r²SCAN+rVV10 gives fcc lead(100)/monoclinic CaGa4O7(110) a minimum interfacial distance of 2.27 Å and an interface dipole Δ of -0.480 eV. r²SCAN+rVV10 predicts that F-43m CdSe(110) on R-3 CaSnO3(01-12) has an ideal work of separation (W_sep) of 0.585 J/m^2, a minimum interfacial distance of 2.25 Å and an interface dipole Δ of 1.08 eV. r²SCAN+rVV10 with HSE06 band edges gives a hexagonal chromium aluminum carbide (0001) contact to hexagonal cadmium selenide (10-10) (remark: this method failed a lab check: a barrier's change between two metals on one substrate) an n-SBH of 0.268 eV and a p-SBH of 1.19 eV. r²SCAN+rVV10 with HSE06 band edges gives C2/m Al2O3(100) on P-4m2 Si3Ge(210) [diamond structure (310)] a VBO (Al2O3 relative to Si3Ge) of -3.96 eV and a CBO (Al2O3 relative to Si3Ge) of 1.86 eV. a dielectric-dependent hybrid + SOC predicts that the β-(Al0.375Ga0.625)2O3–β-Ga2O3 heterointerface on β-(Al0.375Ga0.625)2O3(010) (remark: this method failed a lab check: barrier for holes) has a VBO (β-(Al0.375Ga0.625)2O3 relative to β-Ga2O3) of 0.0316 eV. r²SCAN with hybrid band edges gives the a-Ge2Nb2O9/4H-SiC insulator-semiconductor interface (remark: a learned potential made the glass) a valence band discontinuity (barrier for holes from 4H-SiC into Ge2Nb2O9) of 3.07 eV. r²SCAN+rVV10 with HSE06 band edges predicts that cubic magnesium selenide (100) on a rhombohedral NaRhO2(10-14) substrate has a VBO (MgSe relative to NaRhO2) of -0.0996 eV and a CBO (MgSe relative to NaRhO2) of -0.810 eV. r²SCAN+rVV10 with HSE06 band edges gives a fcc copper(110) contact to orthorhombic AlGaN2(100) [wurtzite (11-20)], fit 3 (remark: this method failed a lab check: a barrier's change between two metals on one substrate) an n-SBH of 2.06 eV and a p-SBH of 2.33 eV. r²SCAN+rVV10 with HSE06 band edges predicts that a cubic hafnium carbide (100) contact to β-Lu2Si2O7(110) (remark: this method failed a lab check: a barrier's change between two metals on one substrate) has an n-SBH of 2.20 eV and a p-SBH of 4.53 eV. DFT (r2SCAN) predicts that Zr4MnCu (space group P4/mmm) has a shear modulus of 43 GPa and a Young's modulus E of 112 GPa. HSE06 with r²SCAN's spin-orbit shift gives a tungsten ditelluride/PtTeS van der Waals heterostructure (remark: unreliable, as it has next to no gap) a theoretical band gap Eg of PtTeS of 1.23 eV and a theoretical band gap Eg of WTe2 of 1.14 eV. r²SCAN+rVV10 gives Imma SiB3(110) on F-43m GaAs(110) an ideal work of separation (W_sep) of 1.81 J/m^2, a minimum interfacial distance of 2.03 Å and an interface dipole Δ of -0.519 eV.